DFT results

| crystal | space group | system | functional | remark | result |
|---|---|---|---|---|---|
| amorphous Ga2O3 | - | Ga atom (with a share of the trapped electrons; neighbours O at 1.93, 1.96 and 2.09 Å; nearest metal Ga at 2.57 Å; 3.83 Å from the defect) at an O vacancy holding one H (charge -1; as H on metal; the missing O was bonded to 3 Ga; nearest metals Ga at 1.8 Å, Ga at 1.9 Å, Ga at 2.4 Å, Ga at 3.3 Å and Ga at 3.6 Å) | LAK on r2SCAN geometries | such values missed their lab check; a learned potential made the glass; metals trap two of the electrons, and in HSE06 such forms are almost never as stable as charge +1 | C_Q(⁷¹Ga) -31.5 MHz; EFG asymmetry parameter η 0.54 |
| the fcc Al(111) / about 10 Å of melt-quenched TaN / fcc Al(111) junction | - | the lowest in energy of 3 small samples, listed from the bottom up, close-packed rows parallel, the two leads twinned | r2SCAN + Landauer transport | this method missed its lab check on sharp joins of pure metals; a learned potential made the glass; the film is partly ordered | AR 3.97 fΩ m²; ⟨R⟩, average electron reflection probability 84.8 %; areal Landauer conductance 0.2133 ×10¹⁵ S/m² |
| the reaction CH3C(C)CHC(C)CH3* → CH3C(C)CHC(C)CH2* + H* on Ru(0001) | - | - | harmonic transition-state theory on rev-vdW-DF2 | this method missed its lab check on barriers | log10 of the forward rate coefficient in s⁻¹ at 200 °C 3.5; log10 of the forward rate coefficient in s⁻¹ at 300 °C 5.1; log10 of the forward rate coefficient in s⁻¹ at 400 °C 6.3; common logarithm of the rate constant of the back reaction in s⁻¹ per site, at 300 °C and unit coverages 5.2 |
| ScAl7N8 | Cm | C on N's site, an ordered alloy, on the 4b site with 3 Al + 1 Sc neighbours at a mean 1.91 Å | DFT-HSE06 | a charge may not be stable; an unsure finite-size correction; the carriers may be the host's own; the host's gap may be too narrow; not checked against measurements | (5+/4+) CTL above the VBM 0.26 eV; (5+/4+) CTL below the CBM 5.11 eV |
| cubic boron nitride | - | N interstitial (Nᵢ), ground-state structure at each charge state q | DFT-r2SCAN | not checked against measurements | (+/0) CTL above the VBM 1.31 eV; pressure coefficient of the energy separation from the VBM up to the (+1/0) level 1 meV/GPa; linear pressure coefficient of E_CBM − ε(+1/0) 2 meV/GPa |
| low-quartz SiO₂ (0001) surface capped with F at 9.7 atoms per nm² | - | etch step (*O)2SiF2 + FNO(g) → (*O)SiF3 + *ONO (FNO breaking the Si-O back bond), 1.44 nm² supercell | rev-vdW-DF2//r2SCAN+rVV10 | not checked against measurements | adsorption energy ΔE_ads of the unreacted species (more negative = more strongly bound) -0.16 eV; ΔE (separated reactants → product) 0.29 eV |
| Al/Co-terminated CoAl(110) with adsorbed AlHI | - | - | optB88-vdW//rev-vdW-DF2 | the same calculation in rev-vdW-DF2 missed its lab check; some starts fell apart, so it may be short-lived | formation energy with respect to solid Al and gas-phase HI -3.21 eV |
| NaPd₃Si₂ | Imm2 | r2SCAN cell and atomic positions, with b > a > c | r2SCAN with spin–orbit coupling + Boltzmann transport with a constant mean free path | the same calculation in r2SCAN missed its lab check | ordinary Hall coefficient R_0 at 295 K in a weak field parallel to a (negative for electron-like carriers) 1.79 ×10⁻¹⁰ m³/C; ordinary R_H at 295 K (H ∥ b, low-field limit, negative if electron-like) -11.2 ×10⁻¹⁰ m³/C; low-field ordinary R_H (295 K, H ∥ c) -7.66 ×10⁻¹⁰ m³/C; ordinary ⟨R_H⟩ (295 K, B → 0, orientation average) -5.68 ×10⁻¹⁰ m³/C |